We ran DFT-r2SCAN on PdNi2B in Cmcm (+1% biaxial strain in the (001) plane) and found that its first-shell Pd bond distance (max.) is 2.689 angstrom and its relative change in the (001) interplanar spacing is -1.484 %.
When orthorhombic PdSi (external pressure of 4.5 GPa) is calculated with DFT-r2SCAN, the first-shell Pd bond distance (max.) is 2.879 angstrom and the volume change is -2.553 %.
When CoPdNi4 in C2/m (+3% uniaxial strain along [100]) is calculated with DFT-PBEsol, the first-shell Pd bond distance (max.) is 2.581 angstrom and the average strain perpendicular to the loading direction is -1.007 %.
We ran DFT-r2SCAN on Pd8Sn3Pb in Pm (-1% uniaxial strain along [100]) and found that its first-shell Pd bond distance (max.) is 3.257 angstrom.